1. the reactant complex of the gas-phase ligand exchange Nb(CH3O)5 + Zn(C2H5)2 → Nb(C2H5)(CH3O)4 + Zn(C2H5)(CH3O), singlet: ωB97X-D3(BJ) Zn–O distance (bond formed in the reaction) 2.23 Å, Mayer bond order (MBO) of the Zn–O bond created during the reaction 0.16